DFT results

Nb2SnC MAX phase by r2SCAN -> cohesive energy 6.40 eV per atom
Ag2MoI4O14 [C2/c, No. 15] by r²SCAN+rVV10 -> cohesive energy 3.44 eV per atom
Ba2BiInS5 [Cmc2_1, No. 36] by r2SCAN -> cohesive energy 4.11 eV per atom
ScAlO3 perovskite [Pnma, No. 62] by r2SCAN -> cohesive energy 6.80 eV per atom
3R-CuFeO2 by r²SCAN+rVV10 -> cohesive energy 4.93 eV per atom
USi2 [I4_1/amd, No. 141] by r2SCAN -> cohesive energy 5.38 eV per atom
A15 Mo3Ga [Pm-3n] by r2SCAN -> cohesive energy 5.12 eV per atom
tetragonal BaWO4 by r²SCAN+rVV10 -> cohesive energy 6.57 eV per atom
PbVO2(SeO3)F [Pbca, No. 61] by r²SCAN+rVV10 -> cohesive energy 4.77 eV per atom
chalcopyrite CdGeP2 [I-42d, No. 122] by r2SCAN -> cohesive energy 3.10 eV per atom
GdScS3 [Pnma, No. 62] by r2SCAN -> cohesive energy 5.67 eV per atom
Na2CdSnS4 [C2] by r2SCAN -> cohesive energy 3.23 eV per atom